With PBEsol, we obtain for trigonal V3MoAl2C2 [P3m1, no. 156] a density of 5.599 g/cm³, a mean distance to the nearest neighbour of 2.197 Å, a lattice constant a of 2.921 Å, a lattice constant c of 13.12 Å and a mean distance from the Mo site to its 3 nearest neighbours of 2.089 Å.
With PBEsol, we obtain for tetragonal Fe6NiGe [P4/mmm, no. 123] a density of 8.542 g/cm³, a mean distance to the nearest neighbour of 2.456 Å, a lattice constant a of 3.780 Å and a mean distance from the Ni site to its 8 nearest neighbours of 2.444 Å.
With r2SCAN, we obtain for MgLaNi4 [F-43m] (+1.5% biaxial strain in the (001) plane) a density of 7.376 g/cm³, a mean distance to the nearest neighbour of 2.604 Å, a shortest distance from Mg to its first shell of neighbours of 2.889 Å, a longest distance from Mg to its first shell of neighbours of 3.076 Å and a strain normal to the (001) plane of -1.675 %.
Calculations on Li2SnI4 [P1] (P1 order with 38% unlike pairs) with PBEsol yield a density of 4.661 g/cm³, a mean distance to the nearest neighbour of 2.918 Å, a lattice constant a of 8.227 Å, a lattice constant b of 8.354 Å and a lattice constant c of 8.618 Å.